DFT results

When a sheet of BiSbSeTe2 (P2/m) (2 layers) is calculated with r2SCAN meta-GGA, the effective mass of electrons is 0.10 m₀. When monoclinic HfGeSn4N8 (Pm) is calculated with r2SCAN meta-GGA, the effective mass of electrons is 0.19 m₀. When monoclinic BiSb3Se4Te2 (Pm) is calculated with SCAN, the effective mass of electrons is 0.12 m₀. When In6P4SbAs (Cm) is calculated with r2SCAN meta-GGA, the effective mass of electrons is 0.04 m₀. When rhombohedral MoS2 is calculated with rev-vdW-DF2, the effective mass of electrons is 0.64 m₀. In the lab, MoS2 (P63/mmc) shows an electron mass of 0.85 m_e (approximate, electron-doped surface layer, density of order 1e13 cm-2, ARPES). When a 2D slab of trigonal SbI3 (number of layers: 1) is calculated with PBE+D3(BJ), the effective mass of electrons is 0.36 m₀. We ran PBE+D3(BJ) on monoclinic Bi4Sb4Se3S3Te6 (Pm) and found that its effective mass of electrons is 0.23 m₀. We ran PBE+D3(BJ) on orthorhombic Al2In2PAs2Sb (Pmm2) and found that its effective mass of electrons is 0.07 m₀. When a 2D slab of hexagonal BN (P-6m2) (thickness of 2 layers) is calculated with r2SCAN meta-GGA, the effective mass of electrons is 0.49 m₀. We ran GGA-PBE on monoclinic MgZnCd6S3Se5 (Cm) and found that its effective mass of electrons is 0.10 m₀. When HgZnSe2O8 (Pm) is calculated with PBE+D3(BJ), the effective mass of electrons is 0.30 m₀. When rhombohedral LiInS2 (R3m) is calculated with GGA-PBEsol, the effective mass of electrons is 0.38 m₀.